Compound	Symmetry	Functional	Remark	Alloy formation enthalpy from the P3m1 parent compounds ZnGeTe and ZnGeSe [meV/atom]
trigonal Zn$_{4}$Ge$_{4}$TeSe$_{3}$	P3m1	DFT-PBEsol	doubtful: the cell and its end members may not have kept one structure	9.011